First-principles data

hydroxylated monoclinic HfO2(-111), with 2.3 terminal OH and 2.3 bridging OH per nm², surface Hf atom (bonded to 6 O, and to N of the adsorbate; 1.8 Å below the adsorbate-free surface's top heavy atom; one of 2 alike) beside the adsorbed product of the step O-Hf(C5H5)(NMe2)2* + O3 → O-Hf(C5H5)(NMe2)(NMeCH2-OOOH)* (earlier: HfCp(NMe2)3 binds at O-H and loses NMe2 as HNMe2), coverage 0.76 per nm² by r2SCAN on r2SCAN+rVV10 geometries (remark: the product may have lower forms) => Bader charge of Hf (ground state) 2.64 e, Bader charge of Hf (with the core hole, counting its charge) 2.76 e, range of the initial-state Hf 4f7/2 shifts over the like atoms (highest less lowest) 0.07 eV